Formula  Space group  Functional  Remark  Energy of mixing from Na2Se and Na2S in the Fm-3m structure [meV/atom]
ordered Na$_2$Se$_{0.5}$S$_{0.5}$  P4/mmm  LC-ωPBE  doubtful: it includes the strain energy of another functional's geometry  4.604